Simulation summary

1. rhombohedral V2Zr2C3N (space group R-3m): PET-MAD-S 1.6 (machine-learned potential) lowest optical phonon frequency at Γ (imaginary shown as negative) 124.7 1/cm